DFT results

Crystal, Space group, System, Theory, Remark, Result
OsAl, Pm-3m, "F trapped at a vacancy of Al, F next to 2 Al, one Os atom moved from its own site to a site of Al", r²SCAN+rVV10 on rescaled r²SCAN geometries, "not checked against measurements; the lone vacancy reconstructs, with one Os atom moved from its own site to a site of Al", "binding energy of interstitial fluorine to the vacancy excluding ZPE (positive for attraction) 3.36 eV; vacancy trap binding energy for the fluorine interstitial (attraction positive, r2SCAN ZPVE included) 3.38 eV"
NiSi, No. 62, "bound F–vacancy pair, with the vacancy on the Si site,, fluorine with 3 Ni in its first coordination shell", r²SCAN, not checked against measurements, binding energy of interstitial fluorine to the vacancy excluding ZPE (positive for attraction) 2.44 eV; ZPE-corrected binding energy of interstitial fluorine to the vacancy (positive for attraction) 2.46 eV
TaN, No. 189, "bound F–vacancy pair, with the vacancy on the Ta site,, lowest in energy of the symmetry-distinct Ta sites, F coordination: 3 Ta + 6 N", r²SCAN+rVV10 on rescaled r²SCAN geometries, not checked against measurements, "binding energy of interstitial fluorine to the vacancy excluding ZPE (positive for attraction) 1.91 eV; vacancy trap binding energy for the fluorine interstitial (attraction positive, r2SCAN ZPVE included) 1.92 eV"
IrAl, No. 221, "bound F–vacancy pair, with the vacancy on the Al site,, F coordination: 8 Ir + 6 Al", PBEsol on rescaled r²SCAN geometries, "not checked against measurements; the real crystal is probably full of vacancies, unlike this ideal one", "binding energy of interstitial fluorine to the vacancy excluding ZPE (positive for attraction) 2.08 eV; vacancy trap binding energy for the fluorine interstitial (attraction positive, r2SCAN ZPVE included) 2.11 eV"
TiAlN2, No. 141, "bound F–vacancy pair, with the vacancy on the Al site,, F next to 1 Al and 2 Ti and 4 N, one Ti atom moved from its own site to a site of Al", r²SCAN, "not checked against measurements; the lone vacancy reconstructs, with one Ti atom moved from its own site to a site of Al", binding energy of interstitial fluorine to the vacancy excluding ZPE (positive for attraction) 1.35 eV; ZPE-corrected binding energy of interstitial fluorine to the vacancy (positive for attraction) 1.34 eV
AuAl2, No. 225, "bound F–vacancy pair, with the vacancy on the Au site,, fluorine with 2 Al in its first coordination shell", RPBE on rescaled r²SCAN geometries, not checked against measurements, "binding energy of interstitial fluorine to the vacancy excluding ZPE (positive for attraction) 1.59 eV; vacancy trap binding energy for the fluorine interstitial (attraction positive, r2SCAN ZPVE included) 1.60 eV"
Al3Sc, No. 221, "bound F–vacancy pair, with the vacancy on the Al site,, F coordination: 1 Al + 2 Sc", PBEsol on rescaled r²SCAN geometries, not checked against measurements, "binding energy of interstitial fluorine to the vacancy excluding ZPE (positive for attraction) 1.18 eV; vacancy trap binding energy for the fluorine interstitial (attraction positive, r2SCAN ZPVE included) 1.18 eV"
TiSi2, No. 63, "bound F–vacancy pair, with the vacancy on the Ti site,, F coordinated to 1 Si, host Si in off-lattice positions", PBEsol on rescaled r²SCAN geometries, not checked against measurements, "binding energy of interstitial fluorine to the vacancy excluding ZPE (positive for attraction) 1.99 eV; vacancy trap binding energy for the fluorine interstitial (attraction positive, r2SCAN ZPVE included) 2.00 eV"
Pd2Si, P-62m, "F trapped at a vacancy of Si, the lowest of the inequivalent Si sites, F next to 1 Si, host Si displaced off the lattice sites", r²SCAN, not checked against measurements, binding energy of interstitial fluorine to the vacancy excluding ZPE (positive for attraction) 0.70 eV; ZPE-corrected binding energy of interstitial fluorine to the vacancy (positive for attraction) 0.70 eV
Ta, Im-3m, "F trapped at a vacancy, F next to 5 Ta", r²SCAN, not checked against measurements, binding energy of interstitial fluorine to the vacancy excluding ZPE (positive for attraction) 1.87 eV; ZPE-corrected binding energy of interstitial fluorine to the vacancy (positive for attraction) 1.88 eV
TiAl3, No. 139, "bound F–vacancy pair, with the vacancy on the Ti site,, fluorine with 3 Al in its first coordination shell", PBEsol on rescaled r²SCAN geometries, not checked against measurements, "binding energy of interstitial fluorine to the vacancy excluding ZPE (positive for attraction) 1.63 eV; vacancy trap binding energy for the fluorine interstitial (attraction positive, r2SCAN ZPVE included) 1.65 eV"
NbAl3, I4/mmm, "F trapped at a vacancy of Al, the lowest of the inequivalent Al sites, F next to 1 Al and 2 Nb", r²SCAN+rVV10 on rescaled r²SCAN geometries, not checked against measurements, "binding energy of interstitial fluorine to the vacancy excluding ZPE (positive for attraction) 1.55 eV; vacancy trap binding energy for the fluorine interstitial (attraction positive, r2SCAN ZPVE included) 1.56 eV"